PET-OMat-S (machine-learned potential) run on tetragonal UPt₂Ge₂ [P4/nmm, tetragonal] finished: mean atomic volume = 19 Å³/atom
PBEsol run on tetragonal In₂GaPBi₂ [I4̄m2, tetragonal] finished: mean atomic volume = 31 Å³/atom
PBEsol run on hexagonal Co₅Si [P6̄2m, hexagonal] finished: mean atomic volume = 10 Å³/atom
EAM (force field) run on orthorhombic FeNi₅ [Pmmm, orthorhombic] finished: mean atomic volume = 11 Å³/atom